Compound	Space group	System	Functional	Remark	Result
K3BiF6	No. 146	-	SCAN+rVV10	-	formation energy -2.8 eV/atom
Fe9Ge	C2/m	at 20 GPa	DFT-r2SCAN	without LO-TO splitting	highest Γ-point phonon frequency 368 cm^-1